DFT results

| compound | space group | method | density [g/cm³] | energy above competing phases [meV/atom] | observed |
|---|---|---|---|---|---|
| FeO | C2/c | r2SCAN+U | 5.79 | 10 | FeO (Fm-3m): density 5.721 g/cm³ |